DFT results

B3LYP-D4/C-PCM predicts that the aqueous cleavage of the Si-O bond of Si(CH3)2(OH)-OSiH3 (a cluster model of a low-k organosilicate) by H3PO4 (3 further explicit waters, etchant at 1 mol/L, direct path with no adduct) (remark: this method missed its lab check) has a Gibbs energy rise at 25 °C (between the two points that set ωB97M-V's barrier) of 100.9 kJ/mol.
optB88-vdW//rev-vdW-DF2 predicts that MoF<sub>2</sub>* → MoF* + F* on Mo(110) precovered with 10.7 C/nm² (1.12 nm² cell) (remark: the same calculation in rev-vdW-DF2 missed its lab check on clean surfaces' barriers; the surface itself rearranges; the layer rearranges into a lower form than its reference; the layer has a lower arrangement that the search missed; the layer rearranges into a higher form than its reference, and a lower one may exist; may include a further rebuilding of the surface; the saddle is mainly another motion than the bond's breaking) has a reverse activation barrier from the separately adsorbed products of 0.08 eV.
HSE06 on r²SCAN geometries gives an O atom (bonded to 1 Ga and 2 Zn; 2.69 Å from the defect) at interstitial H (charge -1; as a hydroxyl; nearest metals Ga at 2.3 Å, Zn at 2.5 Å, Ga at 2.8 Å, Zn at 2.8 Å and Ga at 2.9 Å) in amorphous mixed oxide of indium, gallium and zinc in the atomic proportions 1:3:2 (remark: such values missed their lab check; a learned potential made the glass; metals trap two of the electrons, and in HSE06 such forms are almost never as stable as charge +1) a quadrupole coupling C_Q of ¹⁷O of 5.98 MHz.
a collision-limit estimate on ωB97M-V//PBE0-D3(BJ) predicts that the gas-phase reaction TaI4 → TaI3 + I (remark: not checked against measurements) has a log10 of an upper bound on the high-pressure rate constant in s⁻¹ (200 °C) of -13.4, a log10 of an upper bound on the high-pressure rate constant in s⁻¹ (300 °C) of -8.0 and a log10 of an upper bound on the high-pressure rate constant in s⁻¹ (400 °C) of -4.2.
CCSD(T)//ωB97X-D3(BJ) predicts that the reaction Ru(O)H(g) + e⁻ → RuH(g) + O⁻(g) (remark: not checked against measurements; some of this molecule's thresholds have a large triples correction) has a thermochemical threshold energy at 0 K of 3.59 eV.
LAK on r²SCAN geometries gives an O atom (bonded to 2 Ga and 1 Zn; 2.83 Å from the defect) at an O vacancy holding one H (charge -1; as H on metal; the missing O was bonded to 1 Ga and 2 Zn; nearest metals Zn at 1.8 Å, Zn at 2.5 Å, Ga at 2.7 Å, Zn at 3.4 Å and Ga at 3.8 Å) in low-density amorphous structure of InGaZnO<sub>4</sub> at 5.53 grams per cubic centimetre (remark: such values missed their lab check; a learned potential made the glass; metals trap two of the electrons, and in HSE06 such forms are almost never as stable as charge +1) a quadrupole coupling C_Q of ¹⁷O of 4.23 MHz.
r²SCAN + SOC + Boltzmann transport with a constant mean free path gives ScPdSn (P-62c) (r2SCAN structure) (remark: the same calculation in r2SCAN missed its lab check; so anisotropic that a polycrystal's value can lie far from the mean) an apparent carrier density from the size of the mean Hall coefficient at 295 K of 2.72 ×10²² cm⁻³ and a Hall mobility at 295 K per nm of mean free path of 0.541 cm²/(V s).
rev-vdW-DF2 on r²SCAN+rVV10 geometries gives single Cr atom on free-standing monolayer 1H-MoSe<sub>2</sub> with a V_MoSe6 vacancy complex (one Mo and its six Se neighbours missing) (remark: the same calculation in r2SCAN+rVV10 missed its lab check; the empty opening is metastable) an energy relative to the free atom (at the transition state for passing through) of -4.41 eV and an energy relative to an adatom on the pristine sheet (at the transition state for passing through) of -3.27 eV.